According to DFT-PBEsol, cubic AgCo₄Se₈ [F4̄3m] (remark: without LO-TO splitting) has an ω_max(Γ) of 275 cm⁻¹. According to DFT-PBEsol, the point defect S_O (site 7 of 9) in triclinic W₂La₂O₉ (site fraction 1/18) has a theoretical largest eigenvalue gap in the neighborhood of the Fermi level of 2.589 eV and a theoretical energy gap between occupied and unoccupied states of 2.589 eV. At the DFT-PBEsol level, AmCl3 [P63/m] (remark: doubtful) shows a density of electronic states g(E) within roughly 0.2 eV on either side of the Fermi level of 1.855 states/eV per atom and a spin polarization ratio near the Fermi energy of 100 %. At the DFT (r2SCAN) level, the (0001) surface plane of rhombohedral GaRh₂Sc₄ [R3̄m] (slab thickness = 14.5 Å) shows a surface energy σ of 1.10 J m⁻². At the hybrid DFT (HSE06) level, tetragonal Rh₈Ru [I4/mmm] shows a theoretical band gap of 0.00 eV. According to DD-r²SCANH+SOC, the point defect S_Se⁰ in trigonal ordered Ga₀.₅Al₀.₅Se₀.₅S₀.₅ [P3m1] (supercell size: 36 atoms) has a theoretical largest eigenvalue gap in the neighborhood of the Fermi level of 2.531 eV and a theoretical energy gap between occupied and unoccupied states of 2.531 eV. According to AM05, the point defect N_O (5-fold site) in monoclinic AlFeLa₂O₆ [C2/m] (16.7% N doping) has a total spin moment m_s of the cell of 3.938 Bohr magnetons and a largest single-site spin moment (m_max) of 2.915 Bohr magnetons. At the DFT-PBEsol level, monoclinic Zr₃C₂O [C2/m] shows a frequency of the lowest Γ-point optical mode (negative values denote imaginary frequencies) of 174.0 cm⁻¹. According to vdW-DF-C09, hexagonal In₃Rh₂Sc₃ [P6̄2m] has a density of electronic states g(E) within roughly 0.4 eV on either side of the Fermi level of 0.634 states/eV per atom. According to DFT-PBEsol, the point defect Al_Zn in hexagonal Zn₃Rh₂Y [P6/mmm] (site fraction 1/18) has a substitutional energy of -0.73 eV. According to PET-OMat-S (machine-learned potential), orthorhombic Sc₃SiSe₂ [Immm] has an arithmetic mean of the Voigt and Reuss shear moduli of 48.25 GPa, a Young's modulus (Voigt–Reuss–Hill average) of 120.2 GPa and an isotropic Poisson ratio (VRH) of 0.246. At the PET-OMat-S (machine-learned potential) level, rhombohedral Al₅B₂N₇ [R3m] shows an arithmetic mean of the Voigt and Reuss shear moduli of 101.7 GPa, a Young's modulus (Voigt–Reuss–Hill average) of 263.7 GPa, a stiffness matrix element C11 of 331.1 GPa, a stiffness matrix element C12 of 197.7 GPa, a stiffness matrix element C13 of 84.39 GPa and a stiffness matrix element C33 of 553.2 GPa. At the DFT-PBEsol level, the (100) surface plane of tetragonal Pt₂TiScCa [I4̄m2] (slab thickness = 13.1 Å) shows a surface energy σ of 1.41 J m⁻². According to CAM-B3LYP, the point defect As_Se (site 2 of 4) in trigonal CrMo₂S₂Se₄ [P3m1] (site fraction 1/16) (remark: doubtful: the moment doesn't fit the electron count, so bands are partly filled on this k-mesh) has a theoretical energy gap between occupied and unoccupied states of 0.000 eV, a total spin moment m_s of the cell of 7.5 Bohr magnetons and a largest single-site spin moment (m_max) of 2.708 Bohr magnetons. At the DFT (LDA) level, Au2Cu8Ge [C2/m] (remark: doubtful: it includes the strain energy of another functional's geometry) shows a heat of formation of 0.05 eV atom⁻¹. At the DFT-PBEsol level, orthorhombic CoNiMg₂Sb₂ [Ibam] shows a heat of formation of -0.31 eV atom⁻¹. At the MACE-MPA-0 (machine-learned potential) level, the (100) surface plane of monoclinic AlGa₃Sc₂N₆ [C2/m] (slab thickness = 4.5 Å) shows a surface energy σ of 1.79 J m⁻². According to OFR2, orthorhombic NiTa₅ZrGe₂ [Amm2] (remark: doubtful: it includes the strain energy of another functional's geometry) has a heat of formation of -0.31 eV atom⁻¹. At the r²SCAN+rVV10 level, the (100) surface of MgCoGe [P4/nmm] (17.3 Å film) shows a surface energy σ of 1.72 J m⁻². At the DFT-PBEsol level, a thin (001)-oriented layer of Ga₂Ni₂Sr (approximately 9 Å thick, indexed in the ordered unit cell, with Rh on the outermost Ni sites) (remark: doubtful) shows a density of electronic states g(E) within roughly 0.2 eV on either side of the Fermi level of 0.632 states/eV per atom. According to rVV10, the point defect v_Cr⁰ in rhombohedral Al₂Cr₂V₃ [R3̄m] (28-atom host supercell, chemical potentials taken from the elemental phases) (remark: doubtful: it includes the strain energy of another functional's geometry) has a defect formation energy of 1.78 eV. At the DFT-PBEsol level, the point defect V_Cu⁰ in monoclinic In₄Cu [C2/m] (supercell size: 30 atoms) shows a density of electronic states g(E) within roughly 0.4 eV on either side of the Fermi level of 0.421 states/eV per atom. According to DFT (r2SCAN), the (001) surface of Ta3WMo8 [Immm] (9.5 Å film) has a mean nearest-neighbor separation of 2.618 Å, a height difference between the highest and lowest nuclei in the film of 7.973 Å and a minimum nearest-neighbour distance of 2.442 Å. According to DFT (r2SCAN), the (0001) surface plane of rhombohedral Bi₂Mg₃ [R3̄c] (slab thickness = 8.6 Å) has an E_vac − E_CBM of 3.35 eV. According to hybrid DFT (HSE06), the point defect V_Rh⁰ in orthorhombic PtRhY [Imma] (supercell size: 36 atoms) has a density of electronic states g(E) within roughly 0.4 eV on either side of the Fermi level of 0.590 states/eV per atom. At the r²SCAN+D3(BJ) level, an atomically thin sheet of monoclinic Sn₄ZrS₁₀ [C2/m] (1-layer slab) shows a VBM depth below vacuum of 6.97 eV. According to DFT-PBEsol, the point defect Li_Mg (4-fold site) in hexagonal Mg₉Si₅ [P6₃/m] (site fraction 1/18) has a substitutional energy of -0.05 eV. At the DFT (r2SCAN) level, the (110) surface of TiRhAs [F-43m] (10.3 Å film) shows a mean nearest-neighbor separation of 2.470 Å, a height difference between the highest and lowest nuclei in the film of 8.501 Å and a minimum nearest-neighbour distance of 2.408 Å. According to TM, the (001) surface plane of tetragonal SnZrMg [P4/nmm] (slab thickness = 7.8 Å) has a density of electronic states g(E) within roughly 0.2 eV on either side of the Fermi level of 0.842 states/eV per atom. According to DFT (r2SCAN), monoclinic La₂Mg₂N₂SO [Pm] has a D_calc of 4.486 g/cm³, a mean nearest-neighbor separation of 2.175 Å, a mean interatomic distance between oxygen and its 2 nearest neighbouring atoms of 2.033 Å and a mean interatomic distance between sulfur and its 2 nearest neighbouring atoms of 2.444 Å. At the EAM (force field) level, the (010) surface plane of orthorhombic Pd₃Co₃Fe [Imm2] (slab thickness = 5.3 Å) shows a surface energy σ of 1.81 J m⁻². According to hybrid DFT (HSE06), the point defect N_O (site 3 of 3) in monoclinic Sc₆O₅ [C2/m] (site fraction 1/15) has a substitutional energy of 1.33 eV.